{"formula": "MgSnSTe", "sg": "P4/mmm", "xc": "PBEsol", "remark": "without LO-TO splitting", "highest optical phonon frequency at Γ [1/cm]": 212}
{"formula": "WZr3SeTe7", "sg": "Pm", "xc": "LDA", "remark": "doubtful: it includes the strain energy of another functional's geometry", "ΔHf [eV atom⁻¹]": -0.62}
{"formula": "Cr2MoN3", "sg": "P-62c", "xc": "r2SCAN", "remark": "doubtful", "D(E) averaged from about 0.4 eV below to about 0.4 eV above EF [states/eV per atom]": 0.400, "spin polarization near EF [%]": 80.40, "highest spin moment of any atom [μ_B]": 2.187}
{"formula": "Hg3ZnS2Se2", "sg": "Cm", "xc": "r2SCAN", "remark": "doubtful", "atomic volume [Å3/atom]": 26.1}
{"formula": "In2GaAlO6", "sg": "Cm", "xc": "PBE", "remark": "doubtful: it includes the strain energy of another functional's geometry", "ΔHf [eV atom⁻¹]": -1.92}
{"formula": "TiSi", "sg": "Cmmm", "case": "uniaxial strain ε = +1% along [001]", "xc": "rSCAN", "calculated E_gap [eV]": 0.00, "measured": "unstrained TiSi (Pnma): band gap 0 eV (metallic, no gap)"}
{"formula": "TaWN2", "sg": "P4/mmm", "xc": "LDA", "remark": "doubtful", "average vF [10⁵ m/s]": 6.484}
{"formula": "CeCu2SiGe", "sg": "I4mm", "case": "(100) biaxial strain, ε = +0.8%", "xc": "PET-OMat-S (machine-learned potential)", "strain energy [meV atom⁻¹]": 1.406, "⟨σ∥⟩ (tension positive) [GPa]": 1.630}
{"formula": "Ca4CSI2", "sg": "C2/m", "xc": "MACE-MPA-0 (machine-learned potential)", "ΔHf [eV atom⁻¹]": -1.19}
{"formula": "Mg2CaHgO4", "sg": "R3m", "case": "pressurized to 15 GPa", "xc": "r²SCAN+D3(BJ)", "CBM effective mass [m₀]": 0.50}
{"formula": "Mg2HgIn2Ga", "sg": "Pm", "case": "with the lattice vectors of Mg2HgIn2Pb", "xc": "PBEsol", "D(E) averaged from about 0.4 eV below to about 0.4 eV above EF [states/eV per atom]": 0.435}
{"formula": "Y2SiWO8", "sg": "I-4", "case": "uniaxial strain ε = +0.5% along [001]", "xc": "PBEsol", "strain energy [meV atom⁻¹]": 0.128, "axial stress under uniaxial loading (tensile positive) [GPa]": 0.987}